DFT results

TlMoOCl4 (C2), ultrathin sheet, layer count 2 by r²SCAN+rVV10 => ionization potential 6.45 eV
(110)-oriented InZnY2 surface (Fm-3m), 12.8 Å thin film by PBEsol => surface energy 1.14 J/m2
In9Ag2Sr3 (C2/m), neutral interstitial H atom, 28-atom host supercell by LDA => density of states within about 0.4 eV of the Fermi level 0.307 states/eV per atom
PNF2 (Cmc2_1) by PET-MAD-S 1.6+D3(BJ) (machine-learned potential) => formation energy -1.97 eV/atom
Al2CoS4 (I4_1/amd), Ge atom occupying an Al lattice site, 1/8 substitution by r2SCAN (remark: not the ground state; doubtful: the moment doesn't fit the electron count, so bands are partly filled on this k-mesh) => net spin moment of the cell 11.11 μB, largest spin moment on one atom 2.385 μB
Sc6GeAs2Te3 (P-1), neutral Te vacancy defect (site 1 of 2), 36-atom cell, chemical potentials of the pure elements by SOGGA (remark: doubtful: it includes the strain energy of another functional's geometry) => formation energy 3.64 eV
Al2IrCr (Fm-3m) by PBEsol => formation energy -0.51 eV/atom
zinc-blende GaP (F-43m), Cl substituting for P, 1 in 16 by SevenNet-0 (machine-learned potential) => substitution energy -0.03 eV